Computed values

compound & symmetry & system & functional & remark & result \\
\hline
reaction 2 MoO2F2(g) + 3/2 CH3CH2I(g) → Mo(s) + MoOF4(g) + 3 CO(g) + 3 H2(g) + 3/2 HI(g) & - & - & optB88-vdW//rev-vdW-DF2 & this method missed its lab check, putting depositions too far uphill & electronic reaction energy 6.00 eV; reaction free energy with each gas at 1 bar (200 °C) 2.09 eV; reaction free energy with each gas at 1 bar (300 °C) 1.45 eV; reaction free energy with each gas at 1 bar (400 °C) 0.80 eV \\
low-cristobalite SiO2(101) (single-silanol coverage: 4.9 nm⁻²) & - & band of the antisymmetric deformation of CH3 bonded to In (4 modes per cell) at the reacting site after the step Hf-O-H* + InMe3 → Hf-O-InMe2* + CH4 (earlier: HfCl4 binds at O-H and loses Cl as HCl, then H2O replaces the grafted group's Cl with OH, releasing HCl (three times)), cell covering 1.6 square nanometres & r2SCAN+rVV10 & not checked against measurements; the product may have lower forms & infrared intensity (per cell, field normal to the surface) 0.6 km/mol \\
bare tetragonal SrTiO3(001), SrO-ended & - & ordered monolayer of the carboxylic acid C5H10O2 (R-COOH → RCOO* + H*, R = butyl, H* on a surface anion), 3.3 × 10¹⁴ molecules/cm², 1 per cell & optB88-vdW on rev-vdW-DF2 geometries & not checked against measurements & reaction energy per molecule (from the uncoated surface and the gas, negative if favourable) -2.78 eV \\
clean Cu(111) & - & Br atom (bonded to 3 Cu of the surface; one of 3 alike) of reacted SbBr3 (split into Sb (on Cu) and 3 × Br (on Cu)), areal coverage of 1.14 per square nanometer & r2SCAN+rVV10 & other products may be lower & shortest bond length Br-Cu (to the surface) 2.47 Å; longest bond length Br-Cu (to the surface) 2.55 Å; height above the adsorbate-free surface's top heavy atom 2.1 Å \\
YAG (Y3Al5O12) & - & Co_Al center, Wyckoff site 16a, coordination number 6 with O ligands, mean distance 1.92 Å, each chemical potential equal to the energy per atom of the pure element & rev-vdW-DF2 with HSE06 band edges & not checked against measurements & formation energy with Fermi level in mid gap 5.64 eV; most stable charge with Fermi level in mid gap 0.00 e \\
molecule of O2 occupying an interstice in an amorphous oxide of In and Zn in the atomic ratio 1:1 & - & at a site beside a void where it rests at charge 0 as a triplet O2 molecule, with O–In at 2.58 Å and O–Zn at 2.19 Å & DD-PBE0 & a learned potential made the glass; not checked against measurements, and a related check on crystals missed; one site in one model; includes a lasting rearrangement of the glass & transition level below conduction band (-1/-2) 0.32 eV \\
amorphous indium gallium oxide with an atomic In:Ga ratio of 3:1 & - & O atom (bonded to 2 In and 1 Ga; 3.63 Å from the defect) at an O vacancy (charge +2; the missing O was bonded to 3 In and 1 Ga; nearest metals Ga at 2.0 Å, In at 2.3 Å, In at 2.7 Å, In at 2.8 Å and In at 3.1 Å) & LAK on r2SCAN geometries & such values missed their lab check; a learned potential made the glass & quadrupole coupling C_Q of ¹⁷O 4.85 MHz \\
reconstructed amorphous Al2O3 with OH & - & recoil ejection of Al from the surface, 1.11 nm² slab at 0 K, Al launched along the outward normal from 3.04 Å below the top atom, 4 bonds to substrate O & r2SCAN molecular dynamics & not checked against measurements; it probably comes clear as an ion, and the cost of making it neutral is counted; a learned potential made the glass; from the kinematics of one elastic head-on hit from behind, so not a sputtering threshold & minimum He ion energy to give the threshold recoil 45.0 eV; minimum Ne ion energy to give the threshold recoil 20.7 eV; minimum Ar ion energy to give the threshold recoil 21.0 eV; minimum Kr ion energy to give the threshold recoil 27.5 eV; minimum Xe ion energy to give the threshold recoil 35.8 eV; minimum electron energy to give the threshold recoil 207 keV \\
H at an interstitial site of a-InGaSnZnO (In:Ga:Sn:Zn = 2:1:1:2) & - & mean of the samples & DD-PBE0 & a learned potential made the glass; not checked against measurements & transition level below conduction band (+1/-1, between each charge's most stable site, counting only the hydride at -1) -0.77 eV \\
h-BN & P63/mmc & Be on B's site next to Be on B's site, at the measured lattice, charge +1, spin 3/2, about C1 symmetry, nucleus: N with 1 B at 1.43 Å and 2 Be at 1.58 to 1.62 Å, with the most spin & HSE06 & - & isotropic ¹⁴N hyperfine coupling a 7.98 MHz; axial ¹⁴N hyperfine coupling b (A∥ = a + 2b) 11.6 MHz; quadrupole coupling eQVzz/h of ¹⁴N 5.78 MHz; field-gradient asymmetry η 0.30; net spin on the atom (in its Voronoi cell) 0.760 electrons; net s spin on the atom (in its PAW sphere) 0.018 electrons \\
amorphous InGaZnO_x (In/Ga/Zn molar ratio 5/1/6) & - & Zn atom (bonded to 4 O; 2.24 Å from the defect) at an O vacancy (charge +2; the missing O was bonded to 1 In, 1 Ga and 2 Zn; nearest metals Zn at 1.9 Å, Zn at 2.2 Å, Ga at 2.4 Å, In at 2.6 Å and Zn at 3.1 Å) & LAK on r2SCAN geometries & such values missed their lab check; a learned potential made the glass & quadrupole coupling C_Q of ⁶⁷Zn 45.3 MHz \\
vacuum-separated HfO2 (111) slab containing 5 cation planes and constructed from the non-centrosymmetric orthorhombic structure (space group Pca2_1) & - & polarization along c, fluorine substituted for oxygen 2:1 on both surfaces, 4 O replaced per surface per 45 Å² cell & LDA on r2SCAN+rVV10 geometries & not checked against measurements & vacuum level at the polarization's positive face minus that at its negative face -0.45 eV \\
one H atom on free-standing monolayer 1H-MoS2 lacking two S atoms, one from each face and as near each other as possible & - & - & transition-state theory on rev-vdW-DF2 on r2SCAN+rVV10 geometries & not checked against measurements; only between two bound sites, not for getting free; leaving the opening costs more; rough, by a factor of ten or more; no tunnelling & log10 of the rate of crossing the barrier through the sheet in s⁻¹ (from where it lands, 25 °C) 6.6; log10 of the rate of crossing the barrier through the sheet in s⁻¹ (from where it lands, 400 °C) 10.3 \\
amorphous Ga2O3 & - & O atom (bonded to 2 Ga; to 3 Ga without the defect; 3.97 Å from the defect) at interstitial H (charge -1; as a hydroxyl; nearest metals Ga at 2.4 Å, Ga at 2.6 Å, Ga at 2.6 Å, Ga at 2.7 Å and Ga at 2.8 Å) & r²SCAN & such values missed their lab check; a learned potential made the glass; metals trap two of the electrons; includes a lasting rearrangement of the glass & quadrupole coupling C_Q of ¹⁷O -4.59 MHz; field-gradient asymmetry η 0.61 \\
ferroelectric o-phase (Pca21) Hf0.5Zr0.5O2 (001) layer between two grounded Mo (110) contacts & - & 8 cation planes thick, ordered alloy, bcc Mo strained to fit the film, single domain, polarization counted from cubic fluorite, with Sn in place of all the outermost cations at its top interface, polarized away from the top interface & r2SCAN+rVV10 & not checked against measurements; an interface reacted & out-of-plane zero-field polarization of the structure in the film's middle (counted from cubic fluorite) 44.2 μC/cm²; electric displacement field in the film's middle 41.9 μC/cm²; out-of-plane strain in the film's middle (relative to the bulk at the same in-plane lattice) 0.2 % \\
RhCl3* → RhCl2* + Cl* elementary reaction on Si-terminated MnP-type RhSi ((011) facet, axes b < a < c) with an I precoverage of 8.2 per nm² & - & 1.58 nm² of surface per periodic cell & harmonic transition-state theory on r2SCAN+rVV10//rev-vdW-DF2 & the same calculation in rev-vdW-DF2 missed its lab check on clean surfaces' barriers; the saddle has no imaginary mode on a rigid slab; may be too fast, as any rise to the separated fragments isn't counted & log10 of the reaction probability per collision from the gas (300 °C, if the layer doesn't block it) 0.0 \\